| formula | symmetry | theory | DOS near EF (about ±0.2 eV) [states/eV per atom] |
|---|---|---|---|
| LaSbRu2O6 | R3 | revTPSS | 0.640 |